Relaxed structures from a DFT study of CH3OH adsorbed on Rh(111) precovered with 1.9 (EtCp) per nm²

They can include metastable forms and reference structures, such as a clean host or a free molecule. Learned potentials proposed many of the starting structures, and made any amorphous part.

A slab (C22H31ORh100), relaxed in rev-vdW-DF2 with the first 50 atoms held:
154
Lattice="13.4753 0 0 -6.7377 11.67 0 0 0 25" pbc="T T F"
Rh 0 1.556 6
Rh 2.695 1.556 6
Rh 5.39 1.556 6
Rh 8.085 1.556 6
Rh 10.78 1.556 6
Rh -1.347 3.89 6
Rh 1.348 3.89 6
Rh 4.043 3.89 6
Rh 6.738 3.89 6
Rh 9.433 3.89 6
Rh -2.695 6.224 6
Rh 0 6.224 6
Rh 2.695 6.224 6
Rh 5.39 6.224 6
Rh 8.085 6.224 6
Rh -4.043 8.558 6
Rh -1.347 8.558 6
Rh 1.348 8.558 6
Rh 4.043 8.558 6
Rh 6.738 8.558 6
Rh -5.39 10.892 6
Rh -2.695 10.892 6
Rh 0 10.892 6
Rh 2.695 10.892 6
Rh 5.39 10.892 6
Rh 1.348 0.778 8.2
Rh 4.043 0.778 8.2
Rh 6.738 0.778 8.2
Rh 9.433 0.778 8.2
Rh 12.128 0.778 8.2
Rh 0 3.112 8.2
Rh 2.695 3.112 8.2
Rh 5.39 3.112 8.2
Rh 8.085 3.112 8.2
Rh 10.78 3.112 8.2
Rh -1.347 5.446 8.2
Rh 1.348 5.446 8.2
Rh 4.043 5.446 8.2
Rh 6.738 5.446 8.2
Rh 9.433 5.446 8.2
Rh -2.695 7.78 8.2
Rh 0 7.78 8.2
Rh 2.695 7.78 8.2
Rh 5.39 7.78 8.2
Rh 8.085 7.78 8.2
Rh -4.043 10.114 8.2
Rh -1.347 10.114 8.2
Rh 1.348 10.114 8.2
Rh 4.043 10.114 8.2
Rh 6.738 10.114 8.2
Rh -0.001 -0.001 10.375
Rh 5.393 0.001 10.352
Rh 8.091 0.007 10.351
Rh -1.339 2.333 10.366
Rh 1.338 2.337 10.367
Rh 4.034 2.335 10.354
Rh 9.438 2.343 10.367
Rh 6.739 2.357 10.378
Rh -0.001 4.687 10.386
Rh 2.695 4.677 10.369
Rh 5.402 4.665 10.368
Rh 8.082 4.67 10.377
Rh 10.774 4.665 10.366
Rh -1.34 6.987 10.376
Rh 1.346 7 10.377
Rh 4.044 6.996 10.372
Rh 6.748 7.004 10.378
Rh 9.424 6.997 10.375
Rh -5.397 9.348 10.361
Rh -2.69 9.326 10.357
Rh 0.015 9.324 10.364
Rh 2.688 9.33 10.363
Rh 5.384 9.34 10.375
Rh -4.057 11.663 10.371
Rh 4.06 11.658 10.376
Rh 5.373 1.545 12.523
Rh 8.075 1.527 12.508
Rh 2.719 1.568 12.512
Rh 10.762 1.57 12.505
Rh -1.359 3.887 12.523
Rh 1.347 3.868 12.516
Rh 4.037 3.878 12.517
Rh -2.683 6.233 12.511
Rh 5.367 6.228 12.509
Rh 6.737 8.549 12.503
Rh -4.032 8.57 12.505
Rh -1.368 8.575 12.508
Rh 4.049 8.569 12.506
Rh -2.68 10.889 12.519
Rh -0.004 10.906 12.513
Rh 2.681 10.901 12.512
Rh -0.008 1.566 12.62
Rh 9.431 3.878 12.608
Rh 2.698 6.205 12.609
Rh 6.727 3.87 12.746
Rh 8.09 6.241 12.689
Rh 1.355 8.58 12.672
Rh -5.368 10.895 12.681
Rh 5.372 10.894 12.724
Rh -0.008 6.217 12.764
C -0.015 0.933 14.645
C 8.933 4.189 14.64
C 2.207 6.527 14.639
C 12.294 0.014 14.747
C 1.193 0.083 14.688
C 8.785 5.66 14.685
C 7.385 5.985 14.724
C 2.103 8.001 14.664
C 0.715 8.374 14.716
H -2.892 8.591 14.669
C 6.058 10.332 14.73
C -5.941 10.37 14.717
C 7.561 3.621 14.773
C 6.626 4.718 14.759
C 0.817 6.008 14.789
C -0.082 7.133 14.767
H 7.88 1.496 14.921
H 5.345 1.791 14.884
H -1.405 4.163 14.883
H 10.689 1.409 15.048
H 2.921 8.64 15.006
H 2.153 0.454 15.05
H 1.098 3.894 15.058
H 9.568 6.321 15.065
H 6.979 6.916 15.123
H 0.341 9.324 15.102
H 5.507 9.478 15.132
H -5.321 9.558 15.103
H -0.028 1.869 15.214
H 9.744 3.721 15.213
H 5.613 4.663 15.163
H 3.012 6.039 15.205
H -1.089 7.127 15.187
H 3.483 11.386 15.232
H -2.587 10.642 15.332
C 11.03 0.433 15.454
C 7.378 2.307 15.496
C 0.582 4.736 15.568
O -3.071 8.623 15.646
C 5.946 1.899 15.812
C -0.875 4.383 15.834
C -2.59 9.876 16.131
H 5.925 0.931 16.332
H -1.411 5.208 16.329
H 7.953 2.386 16.442
H 5.44 2.644 16.446
H -0.956 3.496 16.479
H 1.109 4.86 16.536
H -1.561 9.786 16.526
H -3.25 10.209 16.945
C 11.234 0.543 16.972
H 12.031 1.259 17.22
H 4.777 11.238 17.4
H 10.309 0.878 17.465

A slab (C22H31ORh100), relaxed in rev-vdW-DF2 with the first 50 atoms held:
154
Lattice="13.4753 0 0 -6.7377 11.67 0 0 0 25" pbc="T T F"
Rh 0 1.556 6
Rh 2.695 1.556 6
Rh 5.39 1.556 6
Rh 8.085 1.556 6
Rh 10.78 1.556 6
Rh -1.347 3.89 6
Rh 1.348 3.89 6
Rh 4.043 3.89 6
Rh 6.738 3.89 6
Rh 9.433 3.89 6
Rh -2.695 6.224 6
Rh 0 6.224 6
Rh 2.695 6.224 6
Rh 5.39 6.224 6
Rh 8.085 6.224 6
Rh -4.043 8.558 6
Rh -1.347 8.558 6
Rh 1.348 8.558 6
Rh 4.043 8.558 6
Rh 6.738 8.558 6
Rh -5.39 10.892 6
Rh -2.695 10.892 6
Rh 0 10.892 6
Rh 2.695 10.892 6
Rh 5.39 10.892 6
Rh 1.348 0.778 8.2
Rh 4.043 0.778 8.2
Rh 6.738 0.778 8.2
Rh 9.433 0.778 8.2
Rh 12.128 0.778 8.2
Rh 0 3.112 8.2
Rh 2.695 3.112 8.2
Rh 5.39 3.112 8.2
Rh 8.085 3.112 8.2
Rh 10.78 3.112 8.2
Rh -1.347 5.446 8.2
Rh 1.348 5.446 8.2
Rh 4.043 5.446 8.2
Rh 6.738 5.446 8.2
Rh 9.433 5.446 8.2
Rh -2.695 7.78 8.2
Rh 0 7.78 8.2
Rh 2.695 7.78 8.2
Rh 5.39 7.78 8.2
Rh 8.085 7.78 8.2
Rh -4.043 10.114 8.2
Rh -1.347 10.114 8.2
Rh 1.348 10.114 8.2
Rh 4.043 10.114 8.2
Rh 6.738 10.114 8.2
Rh 5.394 0 10.353
Rh 8.091 0.006 10.353
Rh -1.339 2.333 10.366
Rh 1.338 2.336 10.366
Rh 4.034 2.333 10.352
Rh 9.438 2.342 10.368
Rh 6.738 2.357 10.378
Rh -0.002 4.685 10.384
Rh 2.696 4.676 10.368
Rh 5.402 4.665 10.366
Rh 8.083 4.671 10.376
Rh 10.774 4.665 10.365
Rh -1.339 6.987 10.377
Rh 1.347 6.999 10.375
Rh 4.045 6.998 10.372
Rh 6.748 7.004 10.378
Rh 9.424 6.998 10.376
Rh -5.395 9.345 10.364
Rh -2.689 9.327 10.355
Rh 0.016 9.322 10.367
Rh 2.689 9.33 10.363
Rh 5.384 9.343 10.379
Rh -4.06 11.663 10.366
Rh 4.06 11.66 10.378
Rh 6.735 11.667 10.377
Rh 5.373 1.544 12.524
Rh 8.073 1.529 12.509
Rh 2.719 1.565 12.509
Rh 10.762 1.568 12.509
Rh -1.36 3.885 12.521
Rh 1.348 3.865 12.513
Rh 4.037 3.876 12.513
Rh -2.681 6.233 12.51
Rh 5.368 6.228 12.508
Rh 6.736 8.55 12.503
Rh -4.026 8.569 12.513
Rh -1.368 8.573 12.508
Rh 4.051 8.569 12.508
Rh -2.683 10.888 12.514
Rh -0.005 10.904 12.514
Rh 2.68 10.897 12.515
Rh -0.001 1.565 12.617
Rh 9.43 3.877 12.609
Rh 2.698 6.199 12.6
Rh 6.725 3.874 12.738
Rh 8.092 6.242 12.69
Rh 1.354 8.573 12.67
Rh -5.371 10.888 12.677
Rh -0.007 6.212 12.76
Rh 5.366 10.901 12.751
C 0.047 0.947 14.641
C 8.92 4.182 14.639
C 2.21 6.479 14.633
C 1.227 0.055 14.679
C 8.781 5.654 14.679
C 7.384 5.992 14.72
C 2.128 7.951 14.66
C 0.749 8.351 14.723
C -5.964 10.361 14.709
C 12.324 0.072 14.777
C 7.542 3.627 14.768
C 6.617 4.731 14.753
C 0.813 5.978 14.782
C -0.065 7.12 14.762
H -1.914 10.426 14.844
C 6.036 10.373 14.754
H 7.819 1.497 14.891
H 5.287 1.879 14.857
H -1.418 4.142 14.877
H 2.822 10.882 14.888
H 2.201 0.387 15.048
H 10.691 1.46 14.958
H 9.581 6.303 15.044
H 2.96 8.572 14.993
H 1.086 3.867 15.06
H 6.98 6.926 15.118
H 0.375 9.291 15.132
H -5.379 9.523 15.087
H 0.073 1.879 15.216
H 9.724 3.71 15.217
H 5.602 4.682 15.154
H 3.01 5.976 15.191
H -1.075 7.12 15.172
H 5.471 9.534 15.165
H -3.024 8.609 15.405
C 11.116 0.597 15.518
C 7.334 2.311 15.477
C 0.57 4.71 15.565
C 5.895 1.928 15.786
C -0.887 4.359 15.828
O -1.762 10.238 15.804
C 3.279 11.263 15.825
C -2.717 9.275 16.235
H 5.838 0.938 16.259
H -1.422 5.184 16.325
H 9.213 0.057 16.415
H 7.912 2.365 16.423
H 5.412 2.664 16.448
H 3.662 10.402 16.395
H 11.493 1.026 16.469
H -0.971 3.471 16.471
H 1.094 4.837 16.535
H -3.621 9.757 16.651
H -2.254 8.666 17.027

A slab (C22H31ORh100), relaxed in rev-vdW-DF2 with the first 50 atoms held:
154
Lattice="13.4753 0 0 -6.7377 11.67 0 0 0 25" pbc="T T F"
Rh 0 1.556 6
Rh 2.695 1.556 6
Rh 5.39 1.556 6
Rh 8.085 1.556 6
Rh 10.78 1.556 6
Rh -1.347 3.89 6
Rh 1.348 3.89 6
Rh 4.043 3.89 6
Rh 6.738 3.89 6
Rh 9.433 3.89 6
Rh -2.695 6.224 6
Rh 0 6.224 6
Rh 2.695 6.224 6
Rh 5.39 6.224 6
Rh 8.085 6.224 6
Rh -4.043 8.558 6
Rh -1.347 8.558 6
Rh 1.348 8.558 6
Rh 4.043 8.558 6
Rh 6.738 8.558 6
Rh -5.39 10.892 6
Rh -2.695 10.892 6
Rh 0 10.892 6
Rh 2.695 10.892 6
Rh 5.39 10.892 6
Rh 1.348 0.778 8.2
Rh 4.043 0.778 8.2
Rh 6.738 0.778 8.2
Rh 9.433 0.778 8.2
Rh 12.128 0.778 8.2
Rh 0 3.112 8.2
Rh 2.695 3.112 8.2
Rh 5.39 3.112 8.2
Rh 8.085 3.112 8.2
Rh 10.78 3.112 8.2
Rh -1.347 5.446 8.2
Rh 1.348 5.446 8.2
Rh 4.043 5.446 8.2
Rh 6.738 5.446 8.2
Rh 9.433 5.446 8.2
Rh -2.695 7.78 8.2
Rh 0 7.78 8.2
Rh 2.695 7.78 8.2
Rh 5.39 7.78 8.2
Rh 8.085 7.78 8.2
Rh -4.043 10.114 8.2
Rh -1.347 10.114 8.2
Rh 1.348 10.114 8.2
Rh 4.043 10.114 8.2
Rh 6.738 10.114 8.2
Rh 5.394 0 10.351
Rh 8.091 0.006 10.352
Rh -1.339 2.334 10.366
Rh 1.338 2.337 10.365
Rh 4.034 2.334 10.353
Rh 9.438 2.343 10.368
Rh 6.739 2.357 10.378
Rh -0.002 4.686 10.385
Rh 2.696 4.676 10.368
Rh 5.402 4.665 10.367
Rh 8.082 4.671 10.376
Rh 10.774 4.665 10.366
Rh -1.34 6.986 10.376
Rh 1.346 6.999 10.375
Rh 4.044 6.998 10.372
Rh 6.747 7.005 10.377
Rh 9.423 6.997 10.375
Rh -5.398 9.348 10.36
Rh -2.69 9.326 10.356
Rh 0.016 9.323 10.366
Rh 2.689 9.33 10.363
Rh 5.384 9.343 10.38
Rh -4.056 11.663 10.37
Rh 4.061 11.66 10.379
Rh 6.735 11.668 10.377
Rh 5.374 1.544 12.521
Rh 8.074 1.529 12.508
Rh 2.719 1.567 12.51
Rh 10.762 1.568 12.509
Rh -1.361 3.887 12.522
Rh 1.347 3.867 12.513
Rh 4.037 3.876 12.514
Rh -2.683 6.233 12.51
Rh 5.368 6.228 12.508
Rh -4.033 8.57 12.505
Rh -1.368 8.574 12.508
Rh 4.052 8.57 12.509
Rh 6.736 8.551 12.504
Rh -2.679 10.888 12.518
Rh -0.004 10.904 12.513
Rh 2.681 10.898 12.515
Rh -0.004 1.567 12.611
Rh 9.43 3.879 12.61
Rh 2.696 6.198 12.601
Rh 6.726 3.872 12.742
Rh 8.09 6.242 12.687
Rh 1.354 8.573 12.667
Rh -5.371 10.892 12.676
Rh -0.011 6.215 12.765
Rh 5.369 10.9 12.757
C 0.034 0.962 14.636
C 8.922 4.193 14.64
C 2.207 6.482 14.633
C 1.226 0.089 14.674
C 8.779 5.664 14.685
C 7.38 5.994 14.721
C 2.134 7.954 14.654
C 0.755 8.359 14.716
H -2.888 8.582 14.667
C -5.936 10.386 14.721
C 12.326 0.068 14.779
C 7.547 3.63 14.77
C 6.616 4.73 14.754
C 0.808 5.99 14.788
C -0.067 7.134 14.77
C 6.063 10.376 14.763
H 7.853 1.506 14.907
H 5.322 1.811 14.879
H -1.422 4.146 14.869
H 2.823 10.871 14.893
H 2.195 0.445 15.031
H 10.688 1.447 14.974
H 2.97 8.571 14.985
H 1.078 3.88 15.074
H 9.563 6.323 15.065
H 6.976 6.928 15.118
H 0.406 9.314 15.112
H -5.326 9.565 15.104
H 0.046 1.897 15.206
H 9.729 3.723 15.217
H 5.602 4.679 15.156
H 3.006 5.977 15.192
H -1.073 7.147 15.192
H 5.51 9.529 15.174
H -2.589 10.64 15.333
C 11.118 0.582 15.527
C 7.358 2.316 15.489
C 0.557 4.725 15.573
O -3.065 8.618 15.645
C 5.925 1.913 15.806
C -0.903 4.377 15.824
C 3.285 11.242 15.832
C -2.566 9.866 16.124
H 5.902 0.941 16.321
H -1.445 5.207 16.303
H 9.224 0.031 16.433
H 7.936 2.387 16.433
H 5.423 2.655 16.445
H 3.674 10.376 16.39
H 11.497 1.006 16.48
H -0.993 3.495 16.477
H 1.073 4.855 16.546
H -1.524 9.774 16.484
H -3.199 10.19 16.963
